Q: What does DFT-r2SCAN give for epsilon-titanium hydride [I4/mmm, #139]?
A: The D_calc is 3.85 g/cm^3, the formation energy with respect to competing phases is -65 meV atom⁻¹ and the electronic DOS g(EF) is 0.28 per eV per atom.
When TiH2 (I4/mmm) is measured, the density is 3.91 g/cm³ (face-centred tetragonal).

Task: estimate the r2SCAN+rVV10 result for Zr₅NiIn₂ [I4/mcm, #140].
Answer: D_calc 7.33 g/cm^3, formation energy with respect to competing phases 58 meV atom⁻¹, energy of cohesion 5.35 eV/atom and electronic DOS g(EF) 0.81 per eV per atom

Task: estimate the DFT-r2SCAN result for K₂NiP₂ [Cmcm, #63].
Answer: D_calc 2.87 g/cm^3, formation energy with respect to competing phases 233 meV atom⁻¹, energy of cohesion 2.98 eV/atom and electronic DOS g(EF) 0.65 per eV per atom

Q: What does DFT-r2SCAN give for ThPtSb [F-43m, #216]?
A: The D_calc is 11.51 g/cm^3, the formation energy with respect to competing phases is 183 meV atom⁻¹, the energy of cohesion is 5.82 eV/atom and the electronic DOS g(EF) is 1.21 per eV per atom.

Task: estimate the DFT-r2SCAN result for V₂WO₈ [Cm, #8].
Answer: D_calc 4.81 g/cm^3, formation energy with respect to competing phases 23 meV atom⁻¹ and energy of cohesion 6.03 eV/atom

Q: What does DFT-r2SCAN give for Mg₄CdIn [P4/mmm, #123]?
A: The D_calc is 4.04 g/cm^3, the energy of cohesion is 1.79 eV/atom and the electronic DOS g(EF) is 0.35 per eV per atom.

Task: estimate the DFT-r2SCAN result for Ba₂PtAu [Amm2, #38].
Answer: D_calc 8.78 g/cm^3, formation energy with respect to competing phases 14 meV atom⁻¹, energy of cohesion 4.12 eV/atom and electronic DOS g(EF) 0.54 per eV per atom

Q: What does DFT-r2SCAN give for Rb₂LiPO₄ [F-43m, #216]?
A: The D_calc is 3.73 g/cm^3, the formation energy with respect to competing phases is 42 meV atom⁻¹ and the energy of cohesion is 4.64 eV/atom.

Q: What does r2SCAN+rVV10 give for Li₂CdSe₂ [P-4m2, #115]?
A: The D_calc is 4.31 g/cm^3, the formation energy with respect to competing phases is 67 meV atom⁻¹ and the energy of cohesion is 3.07 eV/atom.

Q: What does DFT-r2SCAN give for actinium oxyfluoride [R-3m, #166]?
A: The D_calc is 8.17 g/cm^3, the formation energy with respect to competing phases is -59 meV atom⁻¹ and the energy of cohesion is 6.55 eV/atom.
In experiments on AcOF (CaF2 type, Fm-3m), the density is 8.28 g/cm³ (X-ray density from lattice constants, X-ray diffraction).

Task: estimate the r2SCAN+rVV10 result for CsGaS₂-mC16.
Answer: D_calc 3.67 g/cm^3, formation energy with respect to competing phases 26 meV atom⁻¹ and energy of cohesion 3.75 eV/atom

Q: What does r2SCAN+rVV10 give for Zn3Mo4S8Cl6 [P312]?
A: The D_calc is 4.06 g/cm^3, the formation energy with respect to competing phases is 27 meV atom⁻¹ and the energy of cohesion is 4.08 eV/atom.

Q: What does DFT-r2SCAN give for rubidium dititanate [C2/m, #12]?
A: The D_calc is 3.85 g/cm^3, the formation energy with respect to competing phases is -19 meV atom⁻¹ and the energy of cohesion is 5.69 eV/atom.

Q: What does r2SCAN+rVV10 give for Y₂AsO₄(N₃) [C2, #5]?
A: The D_calc is 4.13 g/cm^3, the formation energy with respect to competing phases is 135 meV atom⁻¹ and the energy of cohesion is 5.84 eV/atom.

Task: estimate the DFT-r2SCAN result for Mg₃GaN₃ [R3m, #160].
Answer: D_calc 3.62 g/cm^3 and energy of cohesion 3.99 eV/atom

Q: What does DFT-r2SCAN give for K₂InAlF₈ [P1, #1]?
A: The D_calc is 3.34 g/cm^3, the formation energy with respect to competing phases is 24 meV atom⁻¹ and the energy of cohesion is 4.50 eV/atom.

Task: estimate the r2SCAN+rVV10 result for KTh₂Sb₄Te₂ [I4/mmm, #139].
Answer: D_calc 7.13 g/cm^3, formation energy with respect to competing phases 12 meV atom⁻¹, energy of cohesion 4.31 eV/atom and electronic DOS g(EF) 0.20 per eV per atom

Task: estimate the r2SCAN+rVV10 result for Mg₂ScTaO₆ [R3, #146].
Answer: D_calc 5.65 g/cm^3, formation energy with respect to competing phases 14 meV atom⁻¹ and energy of cohesion 6.65 eV/atom

Task: estimate the DFT-r2SCAN result for chalcopyrite zinc silicon arsenide.
Answer: D_calc 4.71 g/cm^3, formation energy with respect to competing phases -106 meV atom⁻¹ and energy of cohesion 3.25 eV/atom
Experiment gives it a density of 4.69 g/cm³ (298 K, pycnometry).

Q: What does DFT-r2SCAN give for AlB2-type BaGa₂ [P6/mmm, #191]?
A: The D_calc is 5.31 g/cm^3, the formation energy with respect to competing phases is -53 meV atom⁻¹, the energy of cohesion is 3.15 eV/atom and the electronic DOS g(EF) is 0.61 per eV per atom.

Q: What does r2SCAN+rVV10 give for Hg₃Ta₂O₂F₈ [P-1, #2]?
A: The D_calc is 7.83 g/cm^3 and the energy of cohesion is 4.76 eV/atom.

Q: What does DFT-r2SCAN give for LuGaGe [Cmcm, #63]?
A: The D_calc is 9.03 g/cm^3, the formation energy with respect to competing phases is 39 meV atom⁻¹, the energy of cohesion is 4.26 eV/atom and the electronic DOS g(EF) is 0.29 per eV per atom.

Q: What does r2SCAN+rVV10 give for Rb4BaCaAg2 [P3m1]?
A: The D_calc is 2.53 g/cm^3, the formation energy with respect to competing phases is 75 meV atom⁻¹, the energy of cohesion is 1.82 eV/atom and the electronic DOS g(EF) is 0.66 per eV per atom.

Q: What does DFT-r2SCAN give for AuAsI₄ [C2, #5]?
A: The D_calc is 5.35 g/cm^3 and the energy of cohesion is 2.01 eV/atom.

Task: estimate the DFT-r2SCAN result for Mn₂RhPd [Fm-3m, #225].
Answer: D_calc 9.14 g/cm^3, formation energy with respect to competing phases 20 meV atom⁻¹, energy of cohesion 4.46 eV/atom and electronic DOS g(EF) 0.31 per eV per atom

Q: What does r2SCAN+rVV10 give for Na₂(OH)Br [P2₁/m, #11]?
A: The D_calc is 2.93 g/cm^3, the formation energy with respect to competing phases is 2 meV atom⁻¹ and the energy of cohesion is 3.39 eV/atom.

Q: What does DFT-r2SCAN give for Nb₂BP₂O₁₀(PO₄) [P1, #1]?
A: The D_calc is 3.20 g/cm^3, the formation energy with respect to competing phases is 87 meV atom⁻¹ and the energy of cohesion is 5.99 eV/atom.

Task: estimate the DFT-r2SCAN result for Ti₂CuSb₃ [P-4m2, #115].
Answer: D_calc 7.35 g/cm^3, formation energy with respect to competing phases 71 meV atom⁻¹, energy of cohesion 3.81 eV/atom and electronic DOS g(EF) 0.62 per eV per atom

Q: What does DFT-r2SCAN give for Zr₄C₃N [Pm-3m, #221]?
A: The D_calc is 6.72 g/cm^3, the formation energy with respect to competing phases is -1 meV atom⁻¹, the energy of cohesion is 7.58 eV/atom and the electronic DOS g(EF) is 0.19 per eV per atom.

Q: What does r2SCAN+rVV10 give for RbBaP [Pnma, #62]?
A: The D_calc is 3.91 g/cm^3, the formation energy with respect to competing phases is -44 meV atom⁻¹ and the energy of cohesion is 3.10 eV/atom.

Q: What does r2SCAN+rVV10 give for (NH4)3Si4H8Cl3 [P2]?
A: The D_calc is 1.40 g/cm^3, the formation energy with respect to competing phases is 33 meV atom⁻¹ and the energy of cohesion is 3.21 eV/atom.

Q: What does DFT-r2SCAN give for NaNbO₂F₂ [P2₁/c, #14]?
A: The D_calc is 3.88 g/cm^3, the formation energy with respect to competing phases is -28 meV atom⁻¹ and the energy of cohesion is 5.58 eV/atom.